Simulation summary

Compound	Symmetry	Case	Method	Result
Bi4As2S3	P-3m1	Ge substituting for As, 1 in 8	r2SCAN+D3(BJ)	a-axis lattice constant 4.097 Å; unit cell dimension c 16.16 Å; mean distance between the dopant and its 6 nearest neighbours 2.938 Å; volume change per atom -0.639 %
Heusler Cu2HoIn	-	-	PBEsol+SOC	net magnetic moment μ 0.91 μ_B/atom